First-principles data

- V_O near the orthorhombic Hf0.5Zr0.5O2(100)/amorphous Al2O3 interface, 3.9 Å into the amorphous Al2O3 from interface 2, at a site bonded to 3 Al: TASK (remark: one site in one model; a metastable level in HSE06; not converged with the cell's size; the same calculation in HSE06 missed its lab check) thermodynamic transition level (+1/0) with respect to the valence band maximum of orthorhombic Hf0.5Zr0.5O2 3.03 eV
- O vacancy plus H close to the interface between orthorhombic-phase Hf0.5Zr0.5O2(100) and amorphous SiO2, 3.0 Å into the orthorhombic Hf0.5Zr0.5O2 from interface 1: HISS (remark: one site in one model; the same calculation in HSE06 missed its lab check) thermodynamic transition level (+1/0) with respect to the valence band maximum of orthorhombic Hf0.5Zr0.5O2 5.61 eV